DFT results

a shorted capacitor of polar (Pca21) ZrO2 (001) between O-ended RuO2(100) electrodes, 8 cation planes thick, rutile RuO2 strained to fit the film, abrupt single-domain model, polarization counted from cubic fluorite, polarized from bottom to top, with one O moved from the film's outermost layer into the electrode at the bottom interface, one per 80 Å², neutral cell / RPBE on r2SCAN+rVV10 geometries (remark: the same calculation in r2SCAN+rVV10 missed its lab check; an electrode reconstructed; an energy is sensitive to spin; includes a change in the film far from the defect; the film's middle turned into the tetragonal phase) / energy cost of moving the O atom from the film into the electrode 4.20 eV
orthorhombic (Pca2_1) Hf0.5Zr0.5O2(001) ferroelectric capacitor with Ti-terminated TiC(111) electrodes at zero bias, 8 cation planes thick, ordered alloy, rock-salt TiC strained to fit the film, abrupt single-domain model, polarization counted from cubic fluorite, polarized from bottom to top, with one O moved from the film's outermost layer into the electrode at the bottom interface, one per 79 Å², neutral cell / LDA on r2SCAN+rVV10 geometries (remark: the same calculation in r2SCAN+rVV10 missed its lab check; an electrode reconstructed; the defect may be spread over several sites; the film became distorted at an interface) / energy cost of moving the O atom from the film into the electrode 0.98 eV